Calculated properties

When MoZrSe4 in No. 187 is calculated with DFT (LDA), the lowest optical-branch frequency at the BZ center (negative for an imaginary mode) is 19.34 1/cm. We ran DFT-PBEsol on MgNiO2 in R-3m and found that its theoretical E_g is 0.9 eV. We ran DFT-r2SCAN on WGeSi2O8 in No. 156 and found that its ρ is 3.006 g/cm^3, its mean NN distance is 1.650 Å, its a is 5.491 Å, its c-axis lattice parameter is 9.322 Å and its W-site bond length averaged over the 4 nearest neighbours is 1.887 Å. We ran MACE-MPA-0 (machine-learned potential) on LaLuAl2O6 in No. 164 and found that its compression modulus is 151 GPa. We ran r2SCAN+rVV10 on MnHfSi in No. 194 (on the lattice of BeHfSi) and found that its net magnetic moment μ is 0.6 μB per atom. When Na6CSe in No. 187 is calculated with DFT (LDA) (remark: doubtful: it includes the strain energy of another functional's geometry), the enthalpy of formation is 0.1 eV/atom. When zinc blende gallium antimonide is calculated with DFT-PBE, the compression modulus is 43 GPa. Measurements on it find a bulk modulus of 56.14 GPa (298 K, isothermal). We ran DFT-PBEsol on ordered Ca3AsCl1.5Br1.5 in No. 47 and found that its a is 5.723 Å, its unit cell dimension b is 5.837 Å, its c-axis lattice parameter is 11.56 Å, its ρ is 3.166 g/cm^3, its mean NN distance is 2.865 Å and its shortest center-to-vertex distance in the Br coordination polyhedron is 2.861 Å.